Formula, Symmetry, Method, Calculated E_g [eV]
Sc-Mn-Al compound Sc4Mn7Al, P-3m1, LDA, 0.00
In2GaAlO6, P-6m2, HSE06@PBE, 3.18